Calculated properties

Au-Al compound Au7Al3 in P63mc, neutral Al on the Au site (Al_{Au}) (12-fold site), 40-site supercell, μ_Al at the Al-rich limit / SCAN+rVV10 (remark: doubtful: it includes the strain energy of another functional's geometry) / defect formation energy -0.60 eV
sodium lithium gold carbide (NaLi2Au3C6) in R32 / PBEsol / Hill-averaged shear modulus GH 20.29 GPa / E_Hill 51.74 GPa / maximum zone-centre phonon frequency ω_max of the modelled cell 1995 cm-1 / E_mix (ref. LiAuC2 and NaAuC2, both P-6m2) 1.190 meV/atom / Poisson's ratio νH in the Hill approximation 0.275
Sr2Ca2SbBiO in I4mm / HSE06 / calculated Eg^dir 1.532 eV / harmonic average of the effective mass of holes over crystal directions 0.261 m_e
indium aluminum arsenide (InAl5As6) in C2 / PET-OMAD-S (machine-learned potential) / θD from elastic constants 331.7 K
Zn5CdS5Se in Cm / r²SCAN0 / calculated largest gap near EF 3.490 eV / calculated E_LUMO − E_HOMO 3.490 eV
La-Rh-Ag-In compound La3Rh2AgIn3 in P-62m, (10-10) facet, 13.1 Å thick / r²SCAN+rVV10 / γ_surf 1.23 J/m^2
Nb-Sn compound Nb2Sn3 in Cmce, (010) facet, 10.1 Å thick / HSE03 / density of states N(E) averaged over approximately EF ± 0.2 eV 0.490 states/eV per atom
L12 GaFe3, Nb atom occupying a Ga lattice site (Nb_{Ga}), 1 of 8 replaced / PET-OMat-S (machine-learned potential) / substitution energy E_sub 1.06 eV